DFT results

Task: estimate the r²SCAN result for a film of Zr2Ni on zinc oxide (10-10).
Answer: interface energy -4.39 J/m²

Q: What does r²SCAN give for a film of PdGa on gallium arsenide (110)?
A: The interface energy is 1.17 J/m².

Q: What does r²SCAN give for ScIr on InGaAs2(001)?
A: The interface energy is 0.43 J/m².

Q: What does r²SCAN give for a film of HfGa3 on aluminum nitride (10-10)?
A: The interface energy is 2.05 J/m².

Task: estimate the r²SCAN result for Ni3B on O-terminated diamond(001).
Answer: interface energy -0.05 J/m²

Task: estimate the r²SCAN result for IrSi on InAlAs2(001).
Answer: interface energy 1.31 J/m²

Task: estimate the r²SCAN result for a film of ScAg on aluminum nitride (10-10).
Answer: interface energy 0.66 J/m²

Task: estimate the r²SCAN result for HfNi2Ga on CdZnTe2(110).
Answer: interface energy 0.57 J/m²

Q: What does r²SCAN give for a film of beryllium on In2AsP(001)?
A: The interface energy is 1.44 J/m².

Q: What does r²SCAN give for a film of copper dialuminide on AlGaSb2(001)?
A: The interface energy is 0.85 J/m².

Task: estimate the r²SCAN result for La5Si3 on Si(111), with segregated O.
Answer: interface energy -1.60 J/m²

Q: What does r²SCAN give for a film of WIr3 on silicon(100)?
A: The interface energy is -0.08 J/m².

Q: What does r²SCAN give for a film of scandium dihydride on AlGaAs2(001)?
A: The interface energy is -0.01 J/m².

Q: What does r²SCAN give for NbCr2 on Ga2AsSb(001)?
A: The interface energy is 0.66 J/m².

Q: What does r²SCAN give for CuGa2 on GaP(001)?
A: The interface energy is 0.86 J/m².

Q: What does r²SCAN give for a film of dinickel boride on 4H-SiC(0001)?
A: The interface energy is 1.77 J/m².

Task: estimate the r²SCAN result for a film of Zr2Ni on H-terminated diamond(100).
Answer: interface energy 1.95 J/m²

Task: estimate the r²SCAN result for a film of cobalt disilicide on silicon(110), with Au segregated at the interface.
Answer: interface energy 1.01 J/m²

Q: What does r²SCAN give for a film of Ti2Cu3 on silicon(100)?
A: The interface energy is -0.29 J/m².

Q: What does r²SCAN give for Zr3Ga2 on InAs(001)?
A: The interface energy is -0.34 J/m².

Task: estimate the r²SCAN result for a film of vanadium disilicide on silicon(110), with S segregated at the interface.
Answer: interface energy 1.22 J/m²

Q: What does r²SCAN give for a film of TiRh3 on AlGaN2(0001)?
A: The interface energy is 1.53 J/m².

Q: What does r²SCAN give for a film of Sc5Pb3 on 4H-SiC(000-1)?
A: The interface energy is 1.16 J/m².

Task: estimate the r²SCAN result for a film of platinum dialuminide on germanium(100).
Answer: interface energy 0.96 J/m²

Task: estimate the r²SCAN result for a film of ScRe2 on gallium nitride (0001).
Answer: interface energy -1.56 J/m²

Q: What does r²SCAN give for a film of lanthanum monogermanide on gallium arsenide (110)?
A: The interface energy is -0.10 J/m².

Task: estimate the r²SCAN result for ZrRh3 on InGaP2(001).
Answer: interface energy -0.22 J/m²

Q: What does r²SCAN give for HfRu on β-Ga2O3(-201)?
A: The interface energy is -0.50 J/m².

Task: estimate the r²SCAN result for Nb5Te4 on 3C-SiC(110).
Answer: interface energy 1.97 J/m²

Task: estimate the r²SCAN result for Hf2Ga3 on CdSe(000-1).
Answer: interface energy 0.38 J/m²

Task: estimate the r²SCAN result for Hf2Cu on GaSb(001).
Answer: interface energy 0.23 J/m²

Task: estimate the r²SCAN result for a film of Gd3Si5 on silicon(111), with Pt segregated at the interface.
Answer: interface energy -0.45 J/m²